DFT results

Within optB86b-vdW, the point defect Bi<sub>Ge</sub> in A15 niobium-germanium (Pm-3n, cubic) (substituted fraction x = 1/8) (remark: doubtful) is found to have a density of electronic states g(E) within roughly 0.4 eV on either side of the Fermi level of 0.976 states/eV per atom.
Zr<sub>5</sub>Ge<sub>3</sub> (P6<sub>3</sub>/mcm, hexagonal) was studied in WC, where its density of electronic states g(E) within roughly 0.4 eV on either side of the Fermi level equals 0.508 states/eV per atom.
Within r2SCAN, ordered Ta<sub>0.5</sub>Nb<sub>0.5</sub>C (P-6m2, hexagonal) (remark: doubtful: the k-mesh, or the interpolation on it, may be too coarse) is found to have a density of electronic states g(E) within roughly 0.4 eV on either side of the Fermi level of 0.364 states/eV per atom.
The point defect N<sub>C</sub> in rocksalt hafnium monocarbide (substituted fraction x = 1/16) was studied in PBEsol, where its density of electronic states g(E) within roughly 0.4 eV on either side of the Fermi level equals 0.145 states/eV per atom.
Cl substituting for S (next to 3 W) in NbWS4 (P-6m2) (under +3% of biaxial strain in the (0001) plane, 6.25% Cl) was studied in GFN1-xTB (tight binding), where its density of electronic states g(E) within roughly 0.4 eV on either side of the Fermi level equals 0.526 states/eV per atom.
Within PBEsol, the point defect In<sub>Si</sub> (next to 9 Si, 2 Ti and 3 Zr) in ordered Zr<sub>0.5</sub>Ti<sub>0.5</sub>Si<sub>2</sub> (F222, orthorhombic) (substituted fraction x = 1/24) is found to have a density of electronic states g(E) within roughly 0.4 eV on either side of the Fermi level of 0.384 states/eV per atom.
Within PBEsol, a neutral Ti vacancy (site 2 of 3) in Ti6InAlC2 (P4/mmm) (30-atom cell) (remark: doubtful: the average over energy may be far from the value at the Fermi level itself, and can even change the other way) is found to have a density of electronic states g(E) within roughly 0.4 eV on either side of the Fermi level of 0.650 states/eV per atom.
The neutral point defect V<sub>Si</sub> (site 3 of 4) in GeSi<sub>4</sub>C (P3m1, trigonal) (simulation box of 24 atoms) was studied in r2SCAN+rVV10, where its density of electronic states g(E) within roughly 0.4 eV on either side of the Fermi level equals 0.174 states/eV per atom.
Within PW91, the point defect Pb<sub>Zr</sub> (site 1 of 2) in ordered Zr<sub>0.75</sub>Ti<sub>0.25</sub>N (P4/mmm, tetragonal) (biaxial ε<sub>∥</sub> = +0.75% on (001), doping level 1/12) is found to have a density of electronic states g(E) within roughly 0.4 eV on either side of the Fermi level of 0.384 states/eV per atom.
The point defect Ti<sub>Hf</sub> (4-fold site) in Hf<sub>3</sub>Ge<sub>2</sub> (P4/mbm, tetragonal) (substituted fraction x = 1/18) was studied in PBEsol, where its density of electronic states g(E) within roughly 0.4 eV on either side of the Fermi level equals 0.649 states/eV per atom.
Zn substituting for Al (next to 9 Al and 3 Nb) in NbMoAl10 (R-3) (2.5% Zn) was studied in PBEsol, where its density of electronic states g(E) within roughly 0.4 eV on either side of the Fermi level equals 0.263 states/eV per atom.
Within r2SCAN, the neutral point defect N<sub>i</sub> in yttrium hexaboride (Pm-3m, cubic) (simulation box of 28 atoms) is found to have a density of electronic states g(E) within roughly 0.4 eV on either side of the Fermi level of 0.144 states/eV per atom.